Compound  Symmetry  Case  Functional  Remark  Result
Sr4As  Pm-3m  with the lattice vectors of Ba4As  WC  doubtful: the average over energy may be far from the value at the Fermi level itself, and can even change the other way  electronic density of states near the Fermi level (within about 0.2 eV) 0.968 states/eV per atom
B7N5P2  I-4m2  at 10 GPa  vdW-DF-cx  -  computed energy band gap 0.64 eV